ωB97M-V//ωB97X-D3(BJ) run on gaseous S(O)H2, name: dihydridooxosulfur finished: O 2p contribution to the hole orbital after ionisation without geometry relaxation = 67 %, S 3p contribution to the hole orbital after ionisation without geometry relaxation = 16 %, H 1s contribution to the hole orbital after ionisation without geometry relaxation = 8 %, S 3s contribution to the hole orbital after ionisation without geometry relaxation = 6 %, fraction of the orbital vacated by vertical ionization not spanned by the occupied free-atom shells = 4 %, root-mean-square radius of the orbital emptied on vertical ionisation = 1.4 Å
ωB97M-V//ωB97X-D3(BJ) run on gaseous VO(OH)3, name: trihydroxooxovanadium finished: O 2p contribution to the hole orbital after ionisation without geometry relaxation = 100 %, root-mean-square radius of the orbital emptied on vertical ionisation = 1.9 Å
ωB97M-V//ωB97X-D3(BJ) run on gaseous ZnMe(OCH2CF3), name: methyl(2,2,2-trifluoroethoxo)zinc finished: O 2p contribution to the hole orbital after ionisation without geometry relaxation = 77 %, H 1s contribution to the hole orbital after ionisation without geometry relaxation = 11 %, C 2p contribution to the hole orbital after ionisation without geometry relaxation = 5 %, root-mean-square radius of the orbital emptied on vertical ionisation = 1.4 Å
ωB97M-V//ωB97X-D3(BJ) run on gaseous BCl2(OiPr), name: dichloro(isopropoxy)borane finished: O 2p contribution to the hole orbital after ionisation without geometry relaxation = 37 %, Cl 3p contribution to the hole orbital after ionisation without geometry relaxation = 32 %, C 2p contribution to the hole orbital after ionisation without geometry relaxation = 22 %, H 1s contribution to the hole orbital after ionisation without geometry relaxation = 6 %, root-mean-square radius of the orbital emptied on vertical ionisation = 2.1 Å
ωB97M-V//ωB97X-D3(BJ) run on gaseous MgCl(OMe), name: chloro(methoxo)magnesium finished: O 2p contribution to the hole orbital after ionisation without geometry relaxation = 76 %, H 1s contribution to the hole orbital after ionisation without geometry relaxation = 15 %, C 2p contribution to the hole orbital after ionisation without geometry relaxation = 6 %, root-mean-square radius of the orbital emptied on vertical ionisation = 1.3 Å
ωB97M-V//ωB97X-D3(BJ) run on gaseous Ge(OEt)3, name: triethoxogermanium finished: O 2p contribution to the hole orbital after ionisation without geometry relaxation = 39 %, Ge 4s contribution to the hole orbital after ionisation without geometry relaxation = 25 %, Ge 4p contribution to the hole orbital after ionisation without geometry relaxation = 24 %, fraction of the orbital vacated by vertical ionization not spanned by the occupied free-atom shells = 4 %, root-mean-square radius of the orbital emptied on vertical ionisation = 1.9 Å
ωB97M-V//ωB97X-D3(BJ) run on gaseous Ge(O)Me, name: methyloxogermanium (remark: spin-contaminated) finished: O 2p contribution to the hole orbital after ionisation without geometry relaxation = 49 %, Ge 4p contribution to the hole orbital after ionisation without geometry relaxation = 15 %, Ge 4s contribution to the hole orbital after ionisation without geometry relaxation = 15 %, C 2p contribution to the hole orbital after ionisation without geometry relaxation = 13 %, fraction of the orbital vacated by vertical ionization not spanned by the occupied free-atom shells = 4 %, root-mean-square radius of the orbital emptied on vertical ionisation = 1.8 Å
ωB97M-V//ωB97X-D3(BJ) run on gaseous MeOH, name: methanol finished: O 2p contribution to the hole orbital after ionisation without geometry relaxation = 75 %, H 1s contribution to the hole orbital after ionisation without geometry relaxation = 16 %, C 2p contribution to the hole orbital after ionisation without geometry relaxation = 7 %, root-mean-square radius of the orbital emptied on vertical ionisation = 1.2 Å
ωB97M-V//ωB97X-D3(BJ) run on gaseous H2O2, name: hydrogen peroxide finished: O 2p contribution to the hole orbital after ionisation without geometry relaxation = 96 %, root-mean-square radius of the orbital emptied on vertical ionisation = 1.1 Å
ωB97M-V//ωB97X-D3(BJ) run on gaseous In(OiPr)3, name: triisopropoxoindium finished: O 2p contribution to the hole orbital after ionisation without geometry relaxation = 75 %, C 2p contribution to the hole orbital after ionisation without geometry relaxation = 17 %, root-mean-square radius of the orbital emptied on vertical ionisation = 1.6 Å
ωB97M-V//ωB97X-D3(BJ) run on gaseous HfCl(OMe)3, name: chlorotrimethoxohafnium finished: O 2p contribution to the hole orbital after ionisation without geometry relaxation = 78 %, H 1s contribution to the hole orbital after ionisation without geometry relaxation = 14 %, C 2p contribution to the hole orbital after ionisation without geometry relaxation = 6 %, root-mean-square radius of the orbital emptied on vertical ionisation = 2.5 Å
ωB97M-V//ωB97X-D3(BJ) run on gaseous ClO2F, name: fluorodioxochlorine finished: O 2p contribution to the hole orbital after ionisation without geometry relaxation = 61 %, F 2p contribution to the hole orbital after ionisation without geometry relaxation = 14 %, Cl 3p contribution to the hole orbital after ionisation without geometry relaxation = 10 %, Cl 3s contribution to the hole orbital after ionisation without geometry relaxation = 9 %, fraction of the orbital vacated by vertical ionization not spanned by the occupied free-atom shells = 5 %, root-mean-square radius of the orbital emptied on vertical ionisation = 1.5 Å